DFT results

GGA-PBEsol gives Sc4AlN5 (I4/m) a Voigt–Reuss–Hill shear modulus of 161.7 GPa, a VRH Young's modulus of 388.7 GPa, an elastic stiffness c11 of 422.2 GPa, an elastic stiffness c12 of 119.7 GPa and an elastic stiffness c13 of 116.7 GPa.